{"compound": "Nb self-diffusion along the Σ3 (112)[1-10] symmetric tilt grain boundary in bcc Nb", "method": "DFT-PBEsol", "remark": "the same calculation in r2SCAN missed its lab check", "migration activation energy of Nb monovacancies along [1-10] [eV]": 0.60, "migration activation energy of Nb monovacancies along [11-1] [eV]": 0.38, "Nb self-interstitial migration energy along [11-1] [eV]": 0.01}